compound  space group  functional  bulk modulus K [GPa]
potassium lead tin arsenide (K₂PbSnAs₂)  P3m1  PBEsol  25